Computed values

Formula & Space group & Theory & Bulk modulus B$_{0}$ [GPa] \\
\hline
orthorhombic HgCdSnS$_{4}$ & No. 74 & r2SCAN+rVV10 & 70 \\
WFe2B2 & P42/mnm & DFT (r2SCAN) & 260 \\
tetragonal SnV$_{4}$O$_{9}$ & No. 85 & r2SCAN+U & 54 \\
trigonal NaZnGa$_{3}$As$_{2}$Se$_{2}$ & No. 156 & DFT (r2SCAN) & 51 \\
tetragonal MnAlSi & No. 129 & DFT (r2SCAN) & 135 \\
orthorhombic NaBi$_{2}$ & No. 65 & r2SCAN+rVV10 & 42 \\
rhombohedral La$_{4}$Hf$_{3}$O$_{12}$ & No. 148 & DFT (r2SCAN) & 153 \\
monoclinic CaGeSe$_{2}$ & No. 6 & r2SCAN+rVV10 & 43 \\